According to PET-OMat-S (machine-learned potential), hexagonal Li$_{9}$Si$_{4}$ (No. 194) has a bulk modulus B of 39 GPa. According to DFT-PBE, the (100) facet of tetragonal InN$_{4}$ScY$_{2}$ (No. 139) (thickness t = 7.2 Å) has an ionization potential of 3.44 eV. At the PET-OMat-S (machine-learned potential) level, the (110) facet of chalcopyrite As$_{2}$CdSn (No. 122) (thickness t = 6.5 Å) shows an E$_{surf}$ of 0.46 J/m². According to DFT-r2SCAN, the (001) facet of monoclinic Ge$_{4}$Si$_{2}$Ta$_{3}$ (No. 5) (thickness t = 13.4 Å) has an average DOS within approximately ±0.2 eV of the Fermi level of 0.596 states/eV per atom. According to DFT-PBEsol, orthorhombic In$_{3}$PSb$_{2}$ (No. 44) (remark: without LO-TO splitting) has a highest phonon wavenumber at q = 0 (without LO–TO splitting) of 300 cm-1. According to r²SCAN+D3(BJ)-ATM, a neutral Zn vacancy (site 4 of 5) in CaZn5O6 (P3m1) (36-atom cell) (remark: doubtful: the moment doesn't fit the electron count, so bands are partly filled on this k-mesh) has a computed largest energy gap near the Fermi level of 1.513 eV and a computed electronic gap between occupied and empty levels of 0.000 eV. At the DFT-PBEsol level, the (110) surface of FeCoB (Fmmm) (7.1 Å film) shows an average DOS within approximately ±0.2 eV of the Fermi level of 0.758 states/eV per atom, a spin polarisation near the Fermi level of -32.92 % and a largest single-site spin moment (m$_{max}$) of 2.522 Bohr magnetons. According to DFT-PBEsol, the point defect $\mathrm{v_{In}}$ (q = 0) (site 2 of 3) in trigonal AlIn$_{3}$N$_{4}$ (No. 156) (cell size N$_{atoms}$ = 32) (remark: doubtful: the moment doesn't fit the electron count, so bands are partly filled on this k-mesh) has a total magnetic moment per cell of 2.78 Bohr magnetons and a largest single-site spin moment (m$_{max}$) of 0.518 Bohr magnetons. At the PET-MAD-S 1.6 (machine-learned potential) level, a neutral Se-on-W antisite in WMoSe2Te2 (P-6m2) (24-atom cell, from the pure elements) (remark: doubtful: it includes the strain energy of another functional's geometry) shows an E$_{f}$ of 3.67 eV. According to DFT-PBE, Zr substituting for Sc in ScFe2 (Fd-3m) (1 in 8) has an average DOS within approximately ±0.4 eV of the Fermi level of 0.801 states/eV per atom, a total magnetic moment per cell of 22.83 Bohr magnetons and a largest single-site spin moment (m$_{max}$) of 1.796 Bohr magnetons. At the DFT (LDA) level, the (0001) facet of hexagonal Mn$_{3}$Sn (No. 194) (thickness t = 4.3 Å) shows a net magnetic moment μ of 2.42 μ_B/atom. At the DFT (LDA) level, the (11-20) facet of hexagonal PbSi (No. 186) (thickness t = 8.8 Å) (remark: doubtful: it includes the strain energy of another functional's geometry) shows an E$_{surf}$ of 0.67 J/m².